Crystal  Space group  Case  Theory  Remark  Activation energy of diffusion at a fixed vacancy concentration [eV]
cubic trinickel silicide  Pm3̄m  Rh diffusing by the vacancy mechanism, on the Ni sublattice, in a pair with one Ni vacancy  optB86b-vdW on r2SCAN geometries  the same calculation in r2SCAN missed its lab check; an upper bound  1.01
orthorhombic titanium disilicide  Cmcm  Sn diffusing by the vacancy mechanism, Si-site substitution plus Si vacancy, a < c < b cell convention  r²SCAN  this method missed its lab check  0.62
NbB2  P6/mmm  Y migration by the vacancy mechanism, on Nb's site, paired with a vacancy of Nb  optB86b-vdW on r2SCAN geometries  the same calculation in r2SCAN missed its lab check  5.95
RhSi  Pnma  W migration by the vacancy mechanism, on Rh's site, paired with a vacancy of Rh, axes b < a < c  r²SCAN  this method missed its lab check; an upper bound  2.60